DFT results

[DFT (PBEsol)] Cd3Hg2S4Te (#44), +3% equibiaxial strain in (100) (remark: doubtful: it relaxed to a cell whose proportions differ from the given one's by over 8%; without LO-TO splitting): highest Γ-point phonon frequency = 260 cm⁻¹
[PET-OMat-S (machine-learned potential)] Cd5S2Se2Te (#119): bulk elastic modulus = 45 GPa